* Sb substituting for one Mo atom at a depth of 4.6 Å in Si-terminated hexagonal MoSi2(10-11): rev-vdW-DF2 height of Sb above the clean surface's top atoms -4.35 Å, displacement of Sb from the lattice site 0.24 Å, distance from Sb to the nearest Si 2.63 Å, distance from Sb to the nearest Mo 3.01 Å, Bader charge of Sb 0.17 e, largest displacement of a host atom 0.44 Å